First-principles data

hydroxylated rutile SnO2(110) at terminal and bridging OH coverages of 4.7 and 4.7 per nm², reaction O-H* + SnCl2 → O-SnCl* + HCl (first ligand exchange), 1.29 nm² surface cell / r²SCAN+rVV10 (remark: sensitive to the slab's thickness) / TS distance between the H and Cl atoms that become bonded 1.37 Å / TS distance between the Sn and O atoms that become bonded 2.08 Å / TS bond length of the O–H bond that is cleaved 1.55 Å / TS bond length of the Sn–Cl bond that is cleaved 3.07 Å / lower bound on the size of the imaginary frequency along the reaction coordinate at the TS 99 cm-1